Computed values

1. HfN (space group Fm-3m, #225), Au solute, chemical potentials bounded by the elemental phases or spontaneous vacancy formation, competing compounds not considered: r2SCAN (remark: this method missed its lab check) equilibrium activation energy of diffusion by Hf vacancies, from its most stable site (Hf-rich) 4.83 eV, equilibrium activation energy of diffusion by N vacancies, from its most stable site (Hf-rich) 3.29 eV, equilibrium activation energy of diffusion by Hf vacancies, from its most stable site (N-rich) 3.20 eV, equilibrium activation energy of diffusion by N vacancies, from its most stable site (N-rich) 5.20 eV